Formula	Space group	System	Theory	Density of states within about 0.2 eV of the Fermi level [states/eV per atom]
Au₂Nb	P6/mmm	(112̄0) surface, t_film = 6.9 Å	HSE06 hybrid DFT	0.653